Computed values

PBEsol predicts that a 2D sheet of SnGeSe2 (P2_1/m) (1-layer) has an EA of 4.05 eV.

In the lab, CuGaSe2 (I-42d) shows an electron affinity of 4 eV. PBEsol predicts that the (110) surface of chalcopyrite CuGaSe2 (I-42d) (4.0 Å film) has an EA of 3.69 eV.

r2SCAN gives Ti2NbCN2 (Imm2) an average volume per atom of 10.2 Å³/atom.

MS2 predicts that a (010) slab of TaNbSb2 (tantalum niobium antimonide) (Imm2) (9.3-Å-thick slab) has a theoretical bandgap of 0.00 eV.

PBE gives a neutral hafnium-site vacancy (V_Hf) (site 2 of 2) in Hf3ZrO8 (hafnium zirconium oxide) (Amm2) (24-site supercell) a mean radial shift ⟨Δr⟩ of the defect's first neighbours (negative if inward) of 0.122 Å and a greatest distance moved by any host atom of 0.195 Å.

MACE-MPA-0 (machine-learned potential) predicts that BaSrZn2O2S2 (Amm2) has a heat of formation of -1.84 eV per atom.

PET-OMat-S (machine-learned potential) predicts that a substitutional vanadium impurity at the molybdenum site in MoCoSi (molybdenum cobalt silicide) (F-43m) (site fraction 1/8) has an energy of substitution of -1.21 eV.

LDA predicts that a (11-20) slab of GaAlSb2 (gallium aluminum antimonide) (R3m) (6.6-Å-thick slab) (remark: doubtful: it includes the strain energy of another functional's geometry) has a surface energy σ of 0.69 J/m².

PBE gives the (11-20) surface of MgSiN2 (R3m) (6.2 Å film) an EA of 3.29 eV.

PBEsol gives a (10-10) slab of η-MgZn2 (13.4-Å-thick slab) an average DOS within approximately ±0.2 eV of the Fermi level of 0.325 states/eV per atom.

r2SCAN gives intermetallic Ca2Pd2In (C2/c) an average volume per atom of 23.0 Å³/atom.

PBEsol predicts that a (010) slab of ZrSiC2 (Pmc2_1) (18.7-Å-thick slab) (remark: doubtful) has an electron work function of 3.51 eV.